Within r²SCAN+rVV10, PbSr3Te4 (No. 47) is found to have a directionally averaged hole effective mass (harmonic mean) of 0.234 mₑ.

Within HSE06 hybrid DFT, LaSr (No. 164) (in the CaLa lattice) is found to have a N(E) within ~0.2 eV of E_F of 0.905 states/eV per atom.

BiMgSbF12 (No. 1) (under biaxial strain of +3% in the (001) plane) was studied in PET-OMat-S+D3(BJ) (machine-learned potential), where its lowest ω_opt(Γ) (< 0 if imaginary) equals 63.07 cm^-1.

Within HSE06 hybrid DFT, Cs3LaSc2S6 (Cm) (remark: doubtful) is found to have a CBM effective mass of 0.63 mₑ.